First-principles data

Compound & Symmetry & Case & Functional & Remark & Result \\
\hline
nitrided SiO2 layer on the basal faces of 4H-SiC & - & C atom (bonded to 4 Si at 1.88 to 1.98 Å; 2.3 Å from the defect's centre; 1.2 Å into the 4H-SiC from the interface at the Si face (0001) of 4H-SiC) at interstitial H (charge -1; 2.5 Å into the 4H-SiC from the interface at the Si face (0001) of 4H-SiC) in a stack & PBEsol ΔSCF on HSE06 geometries & atoms' shifts narrowly missed their lab check; one small model of the interface & core-level C 1s binding-energy shift (relative to the same atom without the defect) -0.59 eV; initial-state part of the C 1s shift (relative to the same atom without the defect) -0.57 eV; final-state (screening) part of the C 1s shift (relative to the same atom without the defect) -0.02 eV \\
α-quartz SiO2(0001) with a surface F density of 9.7 nm⁻² & - & etch step (*O)SiF3 + H2O(g) → *OH + SiF3(OH)(g) (H2O breaking the last Si-O back bond; once the site has reacted with 1 HF), simulation cell of 1.44 nm² & RPBE//r2SCAN+rVV10 & r2SCAN+rVV10 missed its lab check on barriers & activation barrier (from the adsorbed state) 1.37 eV; transition-state energy (relative to the separated reactants) 1.38 eV; reverse barrier (from the adsorbed products) 1.60 eV \\
cubic CaF2 & Fm-3m & Ca vacancy, total magnetic moment 1 μB for q = +1 and 0 μB for q = 0 & HISS & one vibration describes it poorly; from an extrapolated curve; such values missed their lab check & Huang Rhys factor (charge +1, from the geometry of charge 0) 48 \\
rutile TiO2 with 4 V for Ti and 1 Ti vacancy in 12 formula units & - & lowest arrangement found, stress-free, space group P1, the ideal rutile cell's axes a ≤ b, single domain at 0 K and fixed strain & r2SCAN+rVV10 with PBEsol's Born charges and ε∞ & this method missed its lab check; another form of the cell is lower in this method; the cell is polar, so this may be a frozen ferroelectric's response; undoped rutile TiO2 comes out much too soft & mean static permittivity 135; static permittivity along a 129; static permittivity along b 148; static permittivity along c 128 \\